Q: What does GGA-PBEsol give for tetragonal rutile vanadium(IV) oxide(100) (11.3 Å film)?
A: The work function is 5.7 eV.
Experiment gives VO2 (P21/c) a work function of 4.81 eV.

Q: What does GGA-PBEsol give for a neutral Nb vacancy in ZrNb2 (space group Fd-3m) (24-atom cell)?
A: The average outward movement of the atoms coordinating the defect site is -0.350 Å and the maximum displacement of a host atom from its unrelaxed position is 0.406 Å.

Q: What does r²SCAN give for a neutral Sb vacancy in Th2SbN2 (space group I4/mmm) (under -2% of biaxial strain in the (001) plane, 25-atom cell)?
A: The electronic DOS in a window of about ±0.4 eV centered on the Fermi energy is 0.217 states/eV per atom.

Q: What does DFT-LDA give for the (010) surface plane of zirconium titanium nitride ZrTiN2 (space group #12) (14.0 Å film)?
A: The calculated E_g is 0.0 eV.